Simulation summary

According to HSE, a neutral Cu_Si center in Cu₆InSi (Pmm2) (32-atom cell) has a density of states within about 0.4 eV of the Fermi level of 0.231 states/eV per atom.
According to HISS, Co₄NiCu (R3) has a density of states within about 0.4 eV of the Fermi level of 0.313 states/eV per atom, a spin polarisation near the Fermi level of -29.28 % and a largest spin moment on one atom of 1.993 μB.
According to BEEF-vdW, a neutral V_In center in Y₁₀In₃Te₃ (P6̄2m) (32-atom cell) has a density of states within about 0.4 eV of the Fermi level of 0.919 states/eV per atom.
At the vdW-DF3-opt1 level, a Li_Ag center in Mg₂Sc₃Ag (P4/mmm) (25% Li) shows a density of states within about 0.4 eV of the Fermi level of 1.135 states/eV per atom.
According to MVS, a Sb_Ge center in Pd₇InGe₂ (Fmmm) (1 in 6) has a density of states within about 0.4 eV of the Fermi level of 0.325 states/eV per atom.
According to optB88-vdW, PtTa₂S₆ (C2/m) has a density of states within about 0.4 eV of the Fermi level of 0.125 states/eV per atom.
At the HLE17 level, δ-FeAl₃Si₂ (Pbcn) shows a density of states within about 0.4 eV of the Fermi level of 0.251 states/eV per atom.
At the HISS level, SrCaAuSi₃ (Fmmm) shows a density of states within about 0.4 eV of the Fermi level of 0.129 states/eV per atom.
At the DFT-LDA level, InGa₅Sb₃Bi₂As (Pmm2) shows a density of states within about 0.4 eV of the Fermi level of 0.074 states/eV per atom.
According to GGA-PBEsol, face-centered cubic Ni has a density of states within about 0.4 eV of the Fermi level of 1.508 states/eV per atom, a spin polarisation near the Fermi level of -65.46 % and a largest spin moment on one atom of 0.649 μB. Experiment gives it an ordered moment of 0.6 μB (fcc, for Ni, 0 K, neutron diffraction).
At the HSE level, a Ni_Pt center in WPt₄ (C2/m) (1 in 24) shows a density of states within about 0.4 eV of the Fermi level of 0.597 states/eV per atom.
At the HSE level, TiW₅AlCu (Pmm2) shows a density of states within about 0.4 eV of the Fermi level of 0.660 states/eV per atom and an energy of mixing from TiW5Al2 and TiW5Cu2 in the P-4m2 structure of 19.34 meV/atom.
According to SG4, Pt₅PbSi (P4/mmm) has a density of states within about 0.4 eV of the Fermi level of 0.222 states/eV per atom.
According to r2SCAN+SOC, a Sr_Ba center (next to 2 Ag and 10 Ga) in Ba₂AgGa₃ (Fmmm) (1 in 8) has a density of states within about 0.4 eV of the Fermi level of 0.625 states/eV per atom.
At the r2SCAN+SOC level, a neutral Hᵢ center in W₃MoC₂ (P2/m) (36-atom cell) shows a density of states within about 0.4 eV of the Fermi level of 0.481 states/eV per atom.
According to vdW-DF-cx, LaIr₂GeSi (I4mm) has a density of states within about 0.4 eV of the Fermi level of 0.405 states/eV per atom.
At the HSEsol+SOC level, a neutral Y vacancy (next to 4 Pt and 8 Si) in Y2PtSi3 (Fmmm) (24-atom cell) shows a density of states within about 0.4 eV of the Fermi level of 0.258 states/eV per atom.
At the r2SCAN+SOC level, a Sb_Ge center in Ni₅SnGe (P4/mmm) (1 in 4) (remark: doubtful: the average over energy may be far from the value at the Fermi level itself, and can even change the other way) shows a density of states within about 0.4 eV of the Fermi level of 0.411 states/eV per atom.
At the DFT-LDA level, a neutral Taᵢ center in Cs₂TaBr₆ (Fm3̄m) (36-atom cell) shows a density of states within about 0.4 eV of the Fermi level of 0.657 states/eV per atom.
According to GGA-PBEsol, a neutral Co_Fe center in FeCoPt₂ (I4/mmm) (32-atom cell) has a density of states within about 0.4 eV of the Fermi level of 0.923 states/eV per atom, a spin polarisation near the Fermi level of -46.75 %, a net spin moment of the cell of 43.53 μB and a largest spin moment on one atom of 3.024 μB.
At the r2SCAN-L level, Hf₃Rh₄Ni (P4/mmm) shows a density of states within about 0.4 eV of the Fermi level of 0.652 states/eV per atom.
At the GGA-PBEsol level, a Li_Ag center in Ag₄In (I4/m) (6.25% Li) (remark: doubtful) shows a density of states within about 0.4 eV of the Fermi level of 0.266 states/eV per atom.
At the r²SCAN level, a neutral Hᵢ center in Zr₂PtGa₂ (P4/mbm) (30-atom cell) shows a density of states within about 0.4 eV of the Fermi level of 0.340 states/eV per atom.
According to GGA-PBEsol, a neutral Mg_Cu center in Mg₇CuO₈ (P4/mmm) (64-atom cell) has a density of states within about 0.4 eV of the Fermi level of 0.148 states/eV per atom.